Computed values

DFT (r2SCAN) run on ZrTiSn₂S₈, sheet, +3% biaxial strain in its plane finished: CBM depth below vacuum = 6.4 eV
HSEsol run on NiO₈Cl₂, sheet finished: CBM depth below vacuum = 4.6 eV
hybrid DFT (HSE06) run on MoO₃, sheet, -0.8% biaxial strain in its plane finished: CBM depth below vacuum = 6.5 eV
DFT (PBE) run on CdBr2, sheet finished: CBM depth below vacuum = 4.1 eV
DFT (r2SCAN) run on ScAsSe2Te, sheet, on the lattice of ScSbSe2Te (remark: doubtful) finished: CBM depth below vacuum = 4.7 eV
DFT (PBE) run on InSe, sheet, +1% biaxial strain in its plane finished: CBM depth below vacuum = 4.7 eV
HSE06@PBE run on Bi₂InSb₃S₉, sheet (remark: doubtful) finished: CBM depth below vacuum = 4.7 eV
LAK run on ordered Mo₀.₅W₀.₅S₂, sheet, +4.5% uniaxial strain in its plane, at right angles to a shortest lattice vector finished: CBM depth below vacuum = 4.5 eV
DFT (PBEsol) run on AgBP2S6, sheet finished: CBM depth below vacuum = 4.6 eV
hybrid DFT (HSE06) run on ZrPb₃S₈, sheet finished: CBM depth below vacuum = 6.6 eV
PBEsol+D3 run on ordered In₀.₅Ga₀.₅S, sheet, on the lattice of InGaSe2 (remark: doubtful) finished: CBM depth below vacuum = 4.8 eV
vdW-DF2 run on Mo₃S₅Te, sheet, +2% biaxial strain in its plane (remark: doubtful) finished: CBM depth below vacuum = 4.6 eV
DFT (PBE) run on BAs, sheet finished: CBM depth below vacuum = 4.1 eV
DFT (LDA) run on ordered W₀.₅Mo₀.₅Te₂, sheet, -1.6% biaxial strain in its plane finished: CBM depth below vacuum = 3.8 eV
MS2 run on SnO, sheet, +1% uniaxial strain along a shortest lattice vector finished: CBM depth below vacuum = 2.6 eV
DFT (PBE) run on GaSe, sheet finished: CBM depth below vacuum = 4.0 eV